{"compound": "fluorinated anatase TiO2(101), with 5.2 terminal F and 5.2 bridging F per nm²", "system": "etch step *TiF + *O + HF(g) + H2O(g) → *TiF-F + *O-H + H2O(g), where F is shared with Ti (HF splitting its H-F bond over TiF and O, with H2O as the proton's relay), at a site with one Ti that starts bonded to O at 1.86, O at 1.93, O at 1.93, O at 1.96, O at 2.00 and F at 1.98 Å, 1.16 nm² cell", "method": "r2SCAN+rVV10", "remark": "the saddle covers only a later part of the step; charges from the smooth valence density", "atoms-in-molecules charge on the reacting titanium atom in the transition structure [e]": 2.37, "atoms-in-molecules charge on the reacting fluorine atom in the transition structure [e]": -0.70}
{"compound": "α-cristobalite SiO2(101) with 4.9 single silanols per nm²", "system": "reaction Ga-O-H* + Ti(OMe)4 → Ga-O-Ti(OMe)3* + MeOH (next cycle's ligand exchange; following O-H* + GaMe3 → O-GaMe2* + CH4 and then O-GaMe2* + H2O → O-GaMe(OH)* + CH4 and then O-GaMe(OH)* + H2O → O-Ga(OH)2* + CH4; the grafted Ga is bonded to one O and one OH of the surface), 1.63 nm² cell", "method": "r2SCAN+rVV10", "remark": "the reference surface relaxed to a lower form; the starting fragment isn't quite the equation's; charges from the smooth valence density", "effective Bader charge at the TS geometry of the Ti atom taking part in the reaction [e]": 2.27}
{"compound": "clean TiN(100)", "system": "reaction Ta(NtBu)(NEt2)3 → Ta(NtBu)(NEt2)2* + NEt2* (dissociative adsorption), A = 1.16 nm² per surface cell", "method": "r2SCAN+rVV10", "remark": "crowded by its periodic images", "Bader atomic charge Q(Ti) of the reacting atom in the transition-state structure [e]": 1.89, "Bader atomic charge Q(Ta) of the reacting atom in the transition-state structure [e]": 2.23, "Bader atomic charge Q(N) of the reacting atom in the transition-state structure [e]": -1.20}